Simulation summary

According to DFT-r2SCAN, MgP₂ in Pna2₁ has a volume of 23.0 Å³ per atom. At the DFT-r2SCAN level, Pb₃BiRhIr₃O₁₄ in R3̄m shows a ΔHf of -1.11 eV atom⁻¹. At the DFT-r2SCAN level, Fe₄Pt₃Ga in I4/mmm shows a calculated density of 13.29 g cm⁻³, an energy relative to competing phases of 39 meV/atom, a cohesive energy (E_coh) of 5.14 eV atom⁻¹ and an electronic DOS g(EF) of 0.47 per eV per atom. According to the study of a defect in HSE06 (with r2SCAN's lattice and size correction), Hᵢ in Mg₃Ti₂O₇ in Cmc2₁ has a depth of the hydrogen interstitial donor level below the conduction band edge, from HSE06 of 0.60 eV, a deepest defect energy level above the VBM or below the CBM, whichever is closer (DFT-HSE06) of 0.60 eV and a HSE06 formation energy of H_i⁺ at the VBM (H₂ gas reference) of -2.15 eV. According to DFT-HSE06, Cu₆TeS₂ in Fd3̄m has a theoretical minimum direct band gap of 0.79 eV. According to r2SCAN+rVV10, a (101̄2)-oriented surface of LuScSb₂ in P3̄m1 has a work function Φ of 4.12 eV. At the DFT-r2SCAN level, Li2Ca2Sn2Te5 in P-3m1 shows a r2SCAN electronic dielectric constant of 9.30. At the r2SCAN+U level, Na₂Ni₃O₇ in P1̄ shows a G-modulus of 38 GPa and an elastic modulus of 100 GPa.